crystal  space group  system  functional  remark  formation energy [eV]
MgMoFe4  F-43m  neutral hydrogen interstitial, 24-atom host supercell, chemical potentials taken from the elemental phases  r²SCAN  doubtful  0.20
ScPd2AgGa2  P-3m1  neutral palladium-on-gallium antisite, 36-atom host supercell, chemical potentials taken from the elemental phases  HSE  doubtful: it includes the strain energy of another functional's geometry  0.12
Zr4AgZn  P4/mmm  neutral zinc-on-zirconium antisite (13-fold site), 24-atom host supercell, chemical potentials taken from the elemental phases  HSE  doubtful: it includes the strain energy of another functional's geometry  0.27
Ba2RuN2  I4/mmm  neutral N vacancy, 25-atom cell, from the pure elements  HSE  doubtful: it includes the strain energy of another functional's geometry  2.44
BaMg2AgIn  I4mm  neutral magnesium vacancy, 45-atom host supercell, chemical potentials taken from the elemental phases  GGA-PBEsol  -  1.14
Rb4Au2O  C2/m  neutral rubidium vacancy (16-fold site), 35-atom host supercell, chemical potentials taken from the elemental phases  r2SCAN+D3(BJ)-ATM  doubtful: it includes the strain energy of another functional's geometry  2.22
HfVS2Se2  Cm  neutral hafnium interstitial, 36-atom host supercell, chemical potentials taken from the elemental phases  rVV10  -  -2.62
InAl3PAs3  Pmm2  neutral arsenic-on-phosphorus antisite, 32-atom host supercell, chemical potentials taken from the elemental phases  r2SCAN-L  -  0.19
Cu7GaAl4  P-1  neutral aluminum vacancy (next to 3 Al, 8 Cu and 1 Ga), 24-atom host supercell, chemical potentials taken from the elemental phases  r²SCAN  doubtful  1.05
LaRhPF  P4/nmm  neutral lanthanum-on-rhodium antisite, 32-atom host supercell, chemical potentials taken from the elemental phases  PET-MAD-S 1.6 (machine-learned potential)  doubtful: the cell, or its vacuum, may be too small for this result  2.56
Ti4Pt4GeSi3  R3m  neutral silicon vacancy (site 3 of 3), 36-atom host supercell, chemical potentials taken from the elemental phases  HSE  doubtful: it includes the strain energy of another functional's geometry  4.69
LuCuAl  P31m  neutral aluminum-on-lutetium antisite, 27-atom host supercell, chemical potentials taken from the elemental phases  AM05  doubtful: it includes the strain energy of another functional's geometry  1.29